Computed values

compound	symmetry	system	theory	result
Sc2Zr2BiAs	I4mm	-	HSE03	electronic density of states near the Fermi level (within about 0.4 eV) 0.766 states/eV per atom
RuFeRhGa(110) surface	F-43m, cubic	film 8.4 angstroms in thickness	HSE	computed band gap 0.00 eV
NiRhF6(10-10) surface	R-3, rhombohedral	film 5.7 angstroms in thickness	GGA-PBEsol	WF 7.81 eV
La3Au3Zn8	P-1, triclinic	-	r²SCAN	length of lattice vector a 4.492 angstrom; unit-cell edge length b 8.319 angstrom; lattice constant c 8.512 angstrom
SrRuP2O8	C2/m, monoclinic	Si substitutional on P, 1-in-6 replacement	GGA-PBEsol	electronic density of states near the Fermi level (within about 0.4 eV) 0.229 states/eV per atom; spin polarization P close to the Fermi level -55.65 %; total spin moment m_s of the cell 6.992 μB; largest local magnetic moment (spin contribution) 1.304 μB
SnGe6Se3Te4	Cm	neutral H interstitial, 56-atom cell, from the pure elements	r²SCAN	defect formation energy 1.08 eV
SrMnSi	P4/nmm, tetragonal	-	GGA-PBEsol	min. optical phonon freq. at Γ (imag. as negative) 88.61 cm^-1
LiCaGaN2(010) surface	P2_1/c, monoclinic	film 3.4 angstroms in thickness	r²SCAN	surface energy σ 1.33 J m⁻²
HfSSe	C2/m, monoclinic	2D sheet, 5 ML	rVV10	E_vac − E_CBM 5.28 eV
YAlO3 (yttrium orthoaluminate)	Pmc2_1, orthorhombic	(110) face, film 11.8 angstroms in thickness	GGA-PBEsol	surface energy σ 1.51 J m⁻²
BaAsF(100) surface	Cmcm, orthorhombic	film 8.9 angstroms in thickness	GGA-PBEsol	surface energy σ 0.70 J m⁻²
Ba8Pt3Pd2(110) surface	C2/m, monoclinic	film 15.3 angstroms in thickness	HSE	electronic density of states near the Fermi level (within about 0.2 eV) 0.442 states/eV per atom